First-principles data

Crystal & Symmetry & Case & Functional & Strain energy E_s [meV per atom] & Mean biaxial stress (tension positive) [GPa] \\
\hline
cadmium(II) chloride & #166 & +0.75% biaxial strain in the (0001) plane & PET-OMat-S+D3(BJ) (machine-learned potential) & 0.568 & 0.476 \\
ordered Ge₀.₅Si₀.₅O₂ & #113 & -2.4% biaxial strain in the (100) plane & PET-OMat-S (machine-learned potential) & 15.54 & -12.55 \\